Computed values

## Al<sub>3</sub>P<sub>2</sub>N (space group P-4m2, #115)
r²SCAN+D4 results
remark: doubtful
orientationally averaged effective hole mass (harmonic average): 0.556 m₀

## Ti<sub>2</sub>Hf<sub>3</sub>WC<sub>3</sub> (space group P3m1, #156)
PBEsol results
density of states N(E) averaged over approximately E<sub>F</sub> ± 0.2 eV: 0.766 states/eV per atom
G<sub>Hill</sub>: 78.52 GPa
Young's modulus (Voigt–Reuss–Hill average): 202.5 GPa
elastic constant C<sub>11</sub>: 349.1 GPa
elastic constant C<sub>12</sub>: 69.85 GPa
elastic constant C<sub>13</sub>: 76.20 GPa

## SrLaRu<sub>2</sub>Ge<sub>2</sub> (space group P4mm, #99)
HSE06 results
density of states N(E) averaged over approximately E<sub>F</sub> ± 0.2 eV: 0.616 states/eV per atom

## Zr2WIn (space group P4/mmm)
PET-OMat-S (machine-learned potential) results
average volume per atom: 20.7 A^3/atom

## In<sub>5</sub>Ga<sub>3</sub>Sb<sub>8</sub> (space group I-4m2, #119)
PET-OMat-S (machine-learned potential) results
average volume per atom: 34.1 A^3/atom

## In<sub>4</sub>AsPBi<sub>2</sub> (space group I-4, #82), (001) plane strained biaxially by +0.75%
r2SCAN results
remark: without LO-TO splitting
highest Γ-point phonon frequency: 289 cm-1

## stannite Cu2CdSnS4 (space group I-42m)
LDA results
average volume per atom: 20.1 A^3/atom

## MgVO<sub>3</sub> (space group Cmcm, #63), -3% [001] uniaxial strain
PBEsol results
lowest zone-centre optic mode frequency (negative when imaginary): 91.30 cm-1

## HfTa<sub>2</sub>WO<sub>10</sub> (space group P4mm, #99)
HSE06 results
remark: without LO-TO splitting
highest Γ-point phonon frequency: 1048 cm-1

## ZnInAsTe (space group R3m, #160)
PET-OMAD-S (machine-learned potential) results
elastic constant C<sub>44</sub>: 19.21 GPa
ν<sub>H</sub>: 0.297
longitudinal sound velocity v<sub>l</sub> (polycrystalline): 3.793 km s⁻¹
transverse sound velocity v<sub>t</sub> of the polycrystalline aggregate: 2.039 km s⁻¹
θ<sub>D</sub> from the mean sound velocity: 222.7 K

## BaNiGa (space group P6<sub>3</sub>/mmc, #194)
r2SCAN results
computed band-gap energy: 0.00 eV

## SrMgZn2Si2 (space group P-3m1)
PET-OMat-S (machine-learned potential) results
remark: without LO-TO splitting
highest Γ-point phonon frequency: 291 cm-1

## NaLiAu2Pb2Te4 (space group P2), -3% uniaxial strain along [100]
HSE06 results
lowest zone-centre optic mode frequency (negative when imaginary): 24.85 cm-1

## IrAl<sub>5</sub> (space group Pmmm, #47), (010) plane strained biaxially by +2.4%
MGGAC results
density of states N(E) averaged over approximately E<sub>F</sub> ± 0.2 eV: 0.333 states/eV per atom

## NiAl<sub>7</sub> (space group Fm-3m, #225)
EAM (force field) results
K<sub>0</sub>: 91 GPa

## Be<sub>4</sub>S<sub>3</sub>O (space group P-43m, #215)
PBEsol results
enthalpy of formation: -1.36 eV atom⁻¹

## Sr<sub>4</sub>SbBiO (space group I4mm, #107)
PBEsol results
remark: doubtful: two programs disagree under PBEsol
direction-averaged optical dielectric constant: 9.281
isotropically averaged refractive index n(λ → ∞): 3.046

## In4Al2N3P3 (space group C222)
r²SCAN+rVV10 results
enthalpy of formation: -0.34 eV atom⁻¹

## YScAu<sub>2</sub>Ge<sub>2</sub> (space group P3m1, #156), (0001) plane strained biaxially by -0.8%
rev-vdW-DF2 results
E(ε) − E(0): 1.993 meV/atom
average in-plane stress (tensile positive): -1.958 GPa

## InRhPdZn (space group F-43m, #216)
r²SCAN+rVV10 results
enthalpy of formation: -0.53 eV atom⁻¹

## C2GeSi2 (space group R-3m)
HSE06 results
computed band-gap energy: 0.00 eV

## Li<sub>2</sub>YO<sub>6</sub>I (space group R-3, #148), P = 8 GPa
HSE06 results
computed band-gap energy: 5.16 eV

## Y<sub>3</sub>PS<sub>2</sub> (space group Immm, #71)
SevenNet-l3i5 (machine-learned potential) results
remark: without LO-TO splitting
highest Γ-point phonon frequency: 288 cm-1

## CaYIr4 (space group F-43m), +3% biaxial strain in the (001) plane, other dimensions held
HISS results
computed band-gap energy: 0.00 eV